Task: estimate the PBEsol result for Cd2Zn3S5 [C2].
Answer: computed minimum vertical band gap 1.542 eV

Task: estimate the TASK result for an I substitutional on S (6-fold site) in HfBaS3 [Cmmm, orthorhombic] (1 in 18).
Answer: computed max. energy gap near E_F 1.914 eV and computed HOMO-LUMO gap 0.000 eV